K2ScRuO6 (space group Fm-3m), La atom occupying a Sc lattice site (LaSc), site fraction 1/4 by AM05 => density of electronic states g(E) within roughly 0.4 eV on either side of the Fermi level 0.424 states/eV per atom
Ti3Si (space group Cmcm), Ga atom occupying a Si lattice site (GaSi), site fraction 1/8 by r²SCAN => density of electronic states g(E) within roughly 0.4 eV on either side of the Fermi level 0.896 states/eV per atom
CoNi5In2 (space group I4/mmm) by HSE => density of electronic states g(E) within roughly 0.4 eV on either side of the Fermi level 0.354 states/eV per atom, spin polarization P close to the Fermi level -23.42 %, maximum atom-resolved spin moment 2.011 μB
RuIr6Ga (space group P4/mmm), Zn atom occupying a Ga lattice site (ZnGa), site fraction 1/4 by HSE12s => density of electronic states g(E) within roughly 0.4 eV on either side of the Fermi level 0.467 states/eV per atom
Y8InGa3O2 (space group Pm) by r²SCAN => density of electronic states g(E) within roughly 0.4 eV on either side of the Fermi level 0.529 states/eV per atom, mixing enthalpy with respect to P21/m Y4In2O and P21/m Y4Ga2O 14.11 meV atom⁻¹
Pt4Cu2Al9 (space group P3m1), neutral Pt-site vacancy (VPt) (site 3 of 4), 45 atoms per supercell by HSE => density of electronic states g(E) within roughly 0.4 eV on either side of the Fermi level 0.180 states/eV per atom
cubic tantalum carbide, Ir atom occupying a Ta lattice site (IrTa), site fraction 1/16 by HSE => density of electronic states g(E) within roughly 0.4 eV on either side of the Fermi level 0.263 states/eV per atom
EuTa2O6 (space group P4/mmm), neutral O-site vacancy (VO) (6-fold site), 36 atoms per supercell by r²SCAN => density of electronic states g(E) within roughly 0.4 eV on either side of the Fermi level 0.648 states/eV per atom, spin polarization P close to the Fermi level 76.00 %, net spin magnetic moment per cell 26.7 μB, maximum atom-resolved spin moment 6.724 μB
Ti4BTe2 (space group I4/m), neutral interstitial B (B(i)), 28 atoms per supercell by HSEsol => density of electronic states g(E) within roughly 0.4 eV on either side of the Fermi level 0.456 states/eV per atom
Ba2SrSn2Sb4 (space group C2/m) by DFT-LDA => density of electronic states g(E) within roughly 0.4 eV on either side of the Fermi level 0.284 states/eV per atom
SrAg2GaGe (space group I4mm), Cu substituting for Ag, 1 in 10 by GGA-PBEsol => density of electronic states g(E) within roughly 0.4 eV on either side of the Fermi level 0.401 states/eV per atom
Ru2ZnAl3 (space group P4/mmm), Mg atom occupying a Zn lattice site (MgZn), site fraction 1/4 by HSE => density of electronic states g(E) within roughly 0.4 eV on either side of the Fermi level 0.223 states/eV per atom